| Compound | Symmetry | Method | Remark | Result |
|---|---|---|---|---|
| YMgIr4 | F-43m | r2SCAN | metallic, and in good metals electrons carry most of the heat | K/G 3.71; compressional wave velocity 4.49 km/s; transverse sound velocity 2.00 km/s; Debye sound velocity vD 2.26 km/s; Debye temperature 261 K; theoretical minimum κL 0.71 W/mK |
| Pb2CdO2IBr | Cm | r2SCAN+rVV10 | - | O 2p orbital occupancy per atom 5.0; occupied O 2p band center relative to the valence band maximum -2.49 eV; I 5p orbital occupancy per atom 5.4; occupied I 5p band center relative to the valence band maximum -1.78 eV; Br 4p orbital occupancy per atom 5.6; occupied Br 4p band center relative to the valence band maximum -2.30 eV |
| CaLaAgF6 | P3 | r2SCAN | - | electron effective mass in the ab plane 0.74 m_0; electron effective mass along [001] 0.78 m_0 |
| Cs2Pu3Se6 | C2/m | r2SCAN+rVV10 | - | DOS at the Fermi level (SOC included) 0.96 per eV per atom |
| Cs2Li2PaSe4 | C2/m | r2SCAN+rVV10 | - | elastic stiffness C46 1.6 GPa |
| ordered Ba2.5Sr2.5Bi3 | Amm2 | r2SCAN+rVV10 | - | DOS at the Fermi level (SOC included) 0.003 per eV per atom |
| SrLaPt2In4 | Amm2 | r2SCAN | - | mean imaginary part of the interband dielectric function from 800 to 2500 nm 31 |
| YbAlAsO | Pmc21 | r2SCAN | - | energy above the convex hull 157 meV/atom; atomization energy per atom 4.80 eV/atom; ρ_calc 6.13 g/cm3; formation enthalpy with spin-orbit coupling -1.956 eV/atom |
| ScHf3Mo8 | R3m | r2SCAN | - | interband ε2 at 3 eV 22; interband ε2 at 5 eV 11 |
| YAg2AsSe4 | P2/m | r2SCAN | - | computed electronic band gap 0.07 eV |
| Zr6Rh5Pd | Immm | r2SCAN | - | interband ε2 at 3 eV 10; interband ε2 at 5 eV 12 |
| CrMnBeAl | F-43m | HSE06 | - | computed electronic band gap 0.00 eV |